r2SCAN with HSE06 band edges gives Ag on Ge's site in α-quartz GeO2 [P3121] (remark: such peaks were too low in GaN) an emission peak if radiative (electron capture at charge 0) of 2.16 eV.